When the point defect Zn_Si in 4H-SiC (4H polytype, charge 0, spin 1, on the hexagonal site of Si, about Cs symmetry, nucleus: C with 3 Si at 1.84 to 1.87 Å and 1 Zn at 2.08 Å, 3.36 Å from the atom with the most spin, mean of 2 alike) is calculated with HSE06, the smallest-magnitude principal value of the ¹³C hyperfine tensor is 0.82 MHz, the ¹³C hyperfine tensor eigenvalue with the second-largest absolute value is 3.63 MHz, the principal ¹³C hyperfine coupling constant of largest magnitude is 54.4 MHz and the core contribution to A_iso(¹³C) is -21.5 MHz.